First-principles data

## adsorbed W monomer on N-modified Cu(100) (¼ ML N)
RPBE results
remark: the same calculation in r2SCAN+rVV10 missed its lab check on metal adatoms; the adatom is metastable, as it's lower once it enters or rearranges the surface; the added element's arrangement is assumed
adatom adsorption energy E_ads (gas-phase atom as zero, negative if bound): -6.579 eV

## a single Au adatom on Ge(100)-(2×1), with one H on each dimer atom
DFT (PBEsol) results
remark: the same calculation in r2SCAN+rVV10 missed its lab check on metal adatoms; the adatom is metastable, as it's lower once it enters or rearranges the surface
adatom adsorption energy E_ads (gas-phase atom as zero, negative if bound): -2.200 eV

## a single Hf adatom on Al(110)
DFT (PBEsol) results
remark: the same calculation in r2SCAN+rVV10 missed its lab check on metal adatoms; the adatom is metastable, as it's lower once it enters or rearranges the surface
adatom adsorption energy E_ads (gas-phase atom as zero, negative if bound): -5.876 eV

## isolated Mn adatom on Ta(110) under 3% biaxial tensile strain
RPBE results
remark: the same calculation in r2SCAN+rVV10 missed its lab check on metal adatoms
adatom adsorption energy E_ads (gas-phase atom as zero, negative if bound): -3.005 eV